Calculated properties

compound	space group	system	theory	remark	result
Si	-	substitutional N impurity adjacent to an interstitial O atom (N(Si)–O(i)), charge +1	r2SCAN meta-GGA	such values missed their lab check; one k-point can split like atoms by about 0.3 eV; the frozen core may make Si's shifts 10 to 20% too large	initial-state ΔBE(Si 2p) vs. defect-free crystal (single atom at r = 1.2 Å from defect center) 1.68 eV; initial-state Si 2p BE shift vs. the perfect crystal (avg. of 2 atoms, 2.4 Å from defect center) 1.54 eV; initial-state ΔBE(Si 2p) vs. defect-free crystal (single atom at r = 2.9 Å from defect center) 0.66 eV; initial-state ΔBE(Si 2p) vs. defect-free crystal (single atom at r = 3.1 Å from defect center) 1.35 eV; initial-state Si 2p BE shift vs. the perfect crystal (avg. of 2 atoms, 3.2 Å from defect center) 0.28 eV; initial-state Si 2p BE shift vs. the perfect crystal (avg. of 2 atoms, 3.4 Å from defect center) 0.44 eV
quartz (SiO2)	No. 154	C incorporated on the Si sublattice adjacent to interstitial O (C(Si)–O(i)), charge 0	r2SCAN meta-GGA	such values missed their lab check; the frozen core may make Si's shifts 10 to 20% too large	initial-state ΔBE(Si 2p) vs. defect-free crystal (single atom at r = 2.6 Å from defect center) 0.37 eV; initial-state ΔBE(Si 2p) vs. defect-free crystal (single atom at r = 3.0 Å from defect center) -0.03 eV; initial-state ΔBE(Si 2p) vs. defect-free crystal (single atom at r = 3.2 Å from defect center) 0.22 eV; initial-state ΔBE(Si 2p) vs. defect-free crystal (single atom at r = 3.3 Å from defect center) 0.29 eV
4H-SiC	-	B incorporated on the C sublattice adjacent to O incorporated on the C sublattice (B(C)–O(C)), 4H polytype, charge +1, on the C site with 4 Si at 1.89 Å and the C site with 4 Si at 1.88 to 1.90 Å	r2SCAN meta-GGA	such values missed their lab check; the frozen core may make Si's shifts 10 to 20% too large	initial-state ΔBE(Si 2p) vs. defect-free crystal (single atom at r = 1.3 Å from defect center) 0.50 eV; initial-state ΔBE(Si 2p) vs. defect-free crystal (single atom at r = 2.1 Å from defect center) 1.45 eV; initial-state Si 2p BE shift vs. the perfect crystal (avg. of 2 atoms, 2.5 Å from defect center) -0.30 eV; initial-state Si 2p BE shift vs. the perfect crystal (avg. of 2 atoms, 3.0 Å from defect center) 1.41 eV; initial-state ΔBE(Si 2p) vs. defect-free crystal (single atom at r = 3.4 Å from defect center) -0.15 eV
beta-Si3N4	-	Al incorporated on the Si sublattice adjacent to an interstitial H atom (Al(Si)–H(i)), charge 0	r2SCAN meta-GGA	such values missed their lab check	initial-state ΔBE(Si 2p) vs. defect-free crystal (single atom at r = 3.9 Å from defect center) -0.28 eV